| Compound | Symmetry | System | Functional | E_rel (reference: P-1 ordering, 36% unlike pairs) [meV atom⁻¹] |
|---|---|---|---|---|
| Ru2P2SeS | P-1 | P-1 order with 57% unlike pairs | PET-OMAD-S (machine-learned potential) | 3.997 |